Calculations on the transition state of the gas-phase ligand exchange Rh(hfac)(CO)2 + Si2H6 → RhH(CO)2 + CF3C(O)CHC(CF3)OSiH2SiH3 (singlet path, step 1 of 2; hfac: hexafluoroacetylacetonate) with ωB97X-D3(BJ) yield a Rh-O distance (bond that the reaction breaks) of 2.06 Å, a Rh-O Mayer bond order (bond that the reaction breaks) of 0.61, a Si-H distance (bond that the reaction breaks) of 1.64 Å, a Si-H Mayer bond order (bond that the reaction breaks) of 0.59, a Rh-H distance (bond that the reaction forms) of 1.70 Å and a Rh-H Mayer bond order (bond that the reaction forms) of 0.44.